Computed values

[RPBE//rev-vdW-DF2] cleavage of hydrogen from surface-bound CH₂CH, with CH₂C and H both staying adsorbed, on TaSi₂(101̄2) terminated by silicon (remark: not checked against measurements): surface reaction energy ΔE, each adsorbate in its own cell = 0.11 eV
[HSE06-D3(BJ)//r2SCAN+rVV10] methylated amorphous SiO₂ with 2.8 × 10¹⁴ Si-CH₃/cm² and 1.4 × 10¹⁴ OH/cm² (SiOCH model), reaction RuCpEt(CO)2 → Ru(C5H5)Et(CO)* + CO (RuCpEt(CO)2 = dicarbonyl(cyclopentadienyl)(ethyl)ruthenium) at a full inhibitor layer of bis(dimethylamino)dimethylsilane (bound by SiMe2(NMe2)2 + H* → SiC4H12N* + C2H7N; 0.7 per nm²), supercell area of 1.45 nm² (remark: not checked against measurements; one patch of a glass that a learned potential made; the slab may have a lower form): reaction energy from the separated reactants to the adsorbed products = 1.90 eV, reaction energy to the fully separated products, referenced to the separated reactants = 1.85 eV
[rev-vdW-DF2] reaction CCHCHCCHC* → CHCCHCHC* + C* on Rh(111) precovered with 4.0 CO per nm², A = 1.01 nm² (remark: not checked against measurements): surface reaction energy ΔE, each adsorbate in its own cell = 0.22 eV
[r2SCAN+rVV10//rev-vdW-DF2] elementary step CH₃C* → CH₃* + C* on Al₃Ta(110) with Al termination (remark: not checked against measurements): surface reaction energy ΔE, each adsorbate in its own cell = 0.91 eV
[rev-vdW-DF2 on r2SCAN+rVV10 geometries] Na₂Si₂O₅ (amorphous), reaction Na-O + H2O → Na-OH + H-O of one molecule with one Na-O bond, lowest identified by screening such bonds (remark: the same calculation in r2SCAN+rVV10 missed its lab check on reaction energies; a learned potential made the glass; the search is unsure in glasses with a metal; the product is barely a minimum): Δ_rE relative to the infinitely separated molecule and glass, negative if exoergic = -0.89 eV
[ωB97M-V//r2SCAN+rVV10] clean m-HfO₂(001), etch step (*F)3(*O)2(*OH)HfF → the surface without it + HfF4(g) (HfF4 leaving; once the site has reacted with 4 HF), cell area 1.06 nm² (remark: not checked against measurements; it's only for a move to another site; the surface is metastable, as it has a lower form): ΔE to the adsorbed final state, prior to desorption = 0.96 eV
[optB88-vdW//r2SCAN+rVV10] bare cubic TaN(100), distorted, reaction Mo(CO)6 → Mo(CO)5* + CO*, 1.54 nm² cell (remark: not checked against measurements; a structure isn't fully relaxed; its electronic state is in doubt; the ideal slab's distortion is peculiar to this cell): reaction energy from the separated reactants to the adsorbed products = -2.64 eV
[rev-vdW-DF2//r2SCAN+rVV10] wurtzite-structure (B4) CoO(0001) with 5.7 bridging OH per nm², standing in for the native oxide of cobalt, reaction [C5H7O2]* + Ru(tmm)(CO)3 → [C5H7O2]Ru(tmm)(CO)2* + CO (Ru(tmm)(CO)3 = tricarbonyl(trimethylenemethane)ruthenium) at a full inhibitor layer of acetylacetone (enol) (bound by Hacac + OH* → C5H7O2* + H2O; 2.8 per nm²), less one molecule per cell,, supercell area of 1.40 nm² (remark: not checked against measurements; other bonds change too; this method nearly closes the oxide's gap): reaction energy from the separated reactants to the adsorbed products = 1.34 eV, reaction energy to the fully separated products, referenced to the separated reactants = 1.50 eV
[r2SCAN+rVV10] clean Ru(0001) surface, reaction Ru(chd)(CO)3 → Ru(chd)(CO)2* + CO* (Ru(chd)(CO)3 = tricarbonyl(1,3-cyclohexadiene)ruthenium) at a full inhibitor layer of butanal (bound by butanal → C4H7O* + ½ H2; 3.8 per nm²), less one molecule per cell,, supercell area of 1.57 nm² (remark: not checked against measurements; the inhibitors move aside, over an unknown barrier): reaction energy from the separated reactants to the adsorbed products = -3.32 eV
[optB88-vdW//rev-vdW-DF2] the reaction CH3I* → CH3* + I* on Ni-terminated δ-Ni2Si(100) (axes b < a < c) (remark: not checked against measurements): surface reaction energy ΔE, each adsorbate in its own cell = -1.20 eV
[HSE06-D3(BJ)//r2SCAN+rVV10] a-Si₃N₄ slab terminated by NH₂ (4.3 nm⁻²) and NH (4.3 nm⁻²), reaction Mo(NMe2)4 → MoC8H24N4* (in which the surface's N-Si bond parts; Mo(NMe2)4 = tetrakis(dimethylamido)molybdenum), supercell area of 1.16 nm² (remark: not checked against measurements; a structure isn't fully relaxed; its edge-sharing tetrahedra may be unusually reactive; one patch of a glass that a learned potential made; other bonds change too; the slab has a lower form): reaction energy from the separated reactants to the adsorbed products = -1.28 eV
[RPBE//rev-vdW-DF2] Ir(PF₃)₃* fragmentation step giving Ir(PF₃)₂* + PF₃* on an Ir(111) slab (remark: this method puts whole depositions too far uphill): surface reaction energy ΔE, each adsorbate in its own cell = -0.37 eV
[rev-vdW-DF2] reaction of surface-bound MoONCl₃ with one hydrogen adatom that leaves MoONCl₂ and HCl adsorbed on the Mo/N-terminated (001) face of beta-phase Mo₂N (remark: this method puts whole depositions too far uphill): surface reaction energy ΔE, each adsorbate in its own cell = 0.60 eV
[RPBE//rev-vdW-DF2] CH₂CC* dissociation to CHCC* + H* at the (0001) surface of cobalt (remark: not checked against measurements): surface reaction energy ΔE, each adsorbate in its own cell = 0.33 eV
[optB88-vdW//r2SCAN+rVV10] bare (100) face of TiN, reaction [C5H7O2]* + Zr(NMe2)4 → NMe2* + [C5H7O2]Zr(NMe2)3* (Zr(NMe2)4 = tetrakis(dimethylamido)zirconium) at a full inhibitor layer of acetylacetone (enol) (bound by Hacac → C5H7O2* + ½ H2; 3.4 per nm²), less one molecule per cell,, supercell area of 1.78 nm² (remark: not checked against measurements; other bonds change too): reaction energy from the separated reactants to the adsorbed products = -0.39 eV
[RPBE//rev-vdW-DF2] surface reaction CH₃N(C)CH₂CNCH₂* + O* ⟶ CH₃N(C)CH₂CNCH* + OH* on the Ni(111) slab (remark: not checked against measurements): surface reaction energy ΔE, each adsorbate in its own cell = 0.16 eV
[r2SCAN+rVV10] clean Mo(110) surface, reaction BuCHCH2 → C6H11* + H* (by C-H scission; BuCHCH2 = 1-hexene), supercell area of 1.12 nm² (remark: not checked against measurements): reaction energy from the separated reactants to the adsorbed products = -2.89 eV
[rev-vdW-DF2//r2SCAN+rVV10] clean Si(001) 2×1, reaction NH3(g) → NH2* + H* (dissociative adsorption) at the two atoms of one dimer (bare Ge and bare Ge), surface supercell of 2.36 nm² (remark: not checked against measurements): product energy referenced to the separated reactants = -0.76 eV
[optB88-vdW//rev-vdW-DF2] cleavage of hydrogen from surface-bound CH₃CHCH, with CH₃CCH and H both staying adsorbed, on CoSi₂(111) terminated by silicon (remark: not checked against measurements): surface reaction energy ΔE, each adsorbate in its own cell = -0.06 eV
[optB88-vdW//rev-vdW-DF2] SiH₂I₂(ads) → SiH₂I(ads) + I(ads) on TiSi(210) (Si termination, b < c < a setting) (remark: not checked against measurements): surface reaction energy ΔE, each adsorbate in its own cell = -0.36 eV
[rev-vdW-DF2 on r2SCAN+rVV10 geometries] fluorinated silica glass (SiOF) at 7 at.% F (simulated as Si₃₆F₈O₆₈), reaction Si-F + HCl → Si-Cl + HF of one molecule with one Si-F bond, one 1.58 Å bond sampled as typical, leaving F initially bonded to 1 Si, attacked Si lying 1.58 Å from its F neighbour and 1.60, 1.60 and 1.63 Å from its three O neighbours (remark: the same calculation in r2SCAN+rVV10 missed its lab check on reaction energies; the glass is a bond-switching model): ΔE_rxn (vs. free molecule + empty glass, by-product removed to the gas phase, negative = favourable) = 0.58 eV
[RPBE//r2SCAN+rVV10] hydroxylated α-Al2O3(0001), with 15.3 bridging OH per nm², etch step *Al + *OH + HCl(g) + H2O(g) → *Al-Cl + H2O(g) + H2O(g) (HCl turning OH into H2O, with H2O as the proton's relay), 1.37 nm² cell (remark: not checked against measurements): energy of the separated products relative to the separated reactants = 0.34 eV, reaction energy before product desorption, relative to the separated reactants = -0.08 eV, total desorption energy of both gaseous products = 0.43 eV
[RPBE//rev-vdW-DF2] reaction of adsorbed Al(N(CH₃)₂)2 with adsorbed ScI₃ to give adsorbed Al(N(CH₃)₂)2I and ScI₂ on the Al/Sc-terminated (111) surface of Al₃Sc (remark: this method puts whole depositions too far uphill): surface reaction energy ΔE, each adsorbate in its own cell = 1.04 eV
[RPBE//rev-vdW-DF2] the reaction SiF2N(CH3)2* → N(CH3)2* + SiF2* on Si-terminated NiSi2(111) (remark: not checked against measurements): surface reaction energy ΔE, each adsorbate in its own cell = 0.12 eV
[HSE06-D3(BJ)//r2SCAN+rVV10] Si(100)-(2×1), with one F on each dimer atom, etch step (*Ge)SiF3 → *GeF + SiF2(g) (SiF2 leaving; once the site has reacted with 2 F2; Ge in place of three of the site's Si neighbours), 1.18 nm² cell (remark: not checked against measurements): ΔE to the adsorbed final state, prior to desorption = 2.83 eV
[rev-vdW-DF2] reaction SiN(CH3)2* → N(CH3)2* + Si* on Si-terminated MnP-type RhSi(011) (axes b < a < c) (remark: not checked against measurements): surface reaction energy ΔE, each adsorbate in its own cell = -0.07 eV
[r2SCAN+rVV10] bare Cu(111), reaction [C4H10O3P]* + HfCp(NMe2)3 → NMe2* + [C4H10O3P]Hf(C5H5)(NMe2)2* (HfCp(NMe2)3 = (cyclopentadienyl)tris(dimethylamido)hafnium) at a full inhibitor layer of butylphosphonic acid (bound by BuPO3H2 → PC4H10O3* + ½ H2; 5.4 per nm²), 1.48 nm² cell (remark: not checked against measurements; a product has no bond to the surface, and might desorb; a surface atom is drawn up, over an unknown barrier): reaction energy from the separated reactants to the adsorbed products = 0.70 eV
[rev-vdW-DF2//r2SCAN+rVV10] clean W(110) surface, reaction C4H7O* + H2O → butanal + OH* at a full inhibitor layer of butanal (bound by butanal → C4H7O* + ½ H2; 4.0 per nm²), supercell area of 1.48 nm² (remark: r2SCAN+rVV10 missed its lab check on layers' densities and losses): reaction energy from the separated reactants to the adsorbed products = -0.24 eV
[optB88-vdW//rev-vdW-DF2] surface reaction Al(C₂H₅)₃(ads) + RuCl₄(ads) → Al(C₂H₅)₃Cl(ads) + RuCl₃(ads) on Al-terminated RuAl(100) (remark: this method puts whole depositions too far uphill; a pose with a barely broken bond is lower; a bond is so stretched that an adsorbate may be little more than its pieces): surface reaction energy ΔE, each adsorbate in its own cell = -0.06 eV
[r2SCAN+rVV10] amorphous InGaZnO4 with 6.9 OH per nm², reaction O-H* + O-AlMeCl* → (O)2AlCl* + CH4 (later ligand exchange; following O-H* + AlMe2Cl → O-AlMeCl* + CH4; the grafted Al is bonded to one O and one OH of the surface), 1.16 nm² cell (remark: not checked against measurements; one patch of a glass that a learned potential made): reaction energy to the separated products = 0.60 eV, energy change of reaction to the separated products at the most favorable site identified = 0.06 eV, energy change of reaction up to the adsorbed products = 0.38 eV, E_des (product) = 0.22 eV
[rev-vdW-DF2] reaction HCl* → Cl* + H* on Si-terminated ZrSi2(021) (axes c < a < b) (remark: not checked against measurements): surface reaction energy ΔE, each adsorbate in its own cell = -2.00 eV
[r2SCAN+rVV10//rev-vdW-DF2] the reaction Al(CH3CH(CH2)CH3)3Cl* + TiCl3* → Al(CH3CH(CH2)CH3)2Cl* + Ti(CH3CH(CH2)CH3)Cl3* on Al-terminated γ-TiAl(110) (remark: this method puts whole depositions too far uphill; the energy of spin polarization is rev-vdW-DF2's; the slab's lower magnetic state isn't used): surface reaction energy ΔE, each adsorbate in its own cell = -0.83 eV